Computed values

Crystal	System	Functional	Result
alpha-Al$_{2}$O$_{3}$	nitrogen-zirconium pair (N$_{O}$–Zr$_{Al}$), charge 0, atom: Al with 1 N at 1.84 Å and 5 O at 1.86 to 2.01 Å, 1.8 Å from the defect	DFT (r2SCAN)	ground-state q$_{Bader}$(Al) 2.50 e; shift in the QTAIM atomic charge of Al from its value in the defect-free crystal -0.01 e
bare Al(111) surface	surface Al atom (bonded to 9 Al, and to Hf of the adsorbate; 0.1 Å above the adsorbate-free surface's top heavy atom; one of 2 alike) beside intact adsorbed Hf(NEtMe)4, coverage 0.69 per nm²	r2SCAN on r2SCAN+rVV10 geometries	ground-state partial charge on Al from Bader analysis -0.21 e; Bader charge on Al in the core-hole state, including the charge of the hole -1.55 e
AlN	lithium-oxygen pair (Li$_{Al}$–O$_{N}$), charge -1, atom: Al with 1 O at 1.85 Å and 3 N at 1.87 to 1.88 Å, 1.8 Å from the defect	DFT (r2SCAN)	ground-state q$_{Bader}$(Al) 2.41 e; shift in the QTAIM atomic charge of Al from its value in the defect-free crystal 0.01 e